First-principles data

orthorhombic SrSnO3 [Pnma, orthorhombic] was studied in r2SCAN0, where its ΔEf equals -2.48 eV atom⁻¹.

Y3SiS2 [Immm, orthorhombic] was studied in r²SCAN, where its ΔEf equals -1.88 eV atom⁻¹.

AgCuAl2Te4 [I-4, tetragonal] was studied in r2SCANh, where its ΔEf equals -0.48 eV atom⁻¹.

Within r²SCAN, Ba5BeIr4O18 [P1, triclinic] is found to have a ΔEf of -1.78 eV atom⁻¹.